Computed values

DFT (PBEsol) gives a neutral aluminum vacancy defect (VAl) in a sheet of CoAlCl6 (supercell size: 32 atoms) (remark: doubtful) an E_vac − E_CBM of 6.79 eV.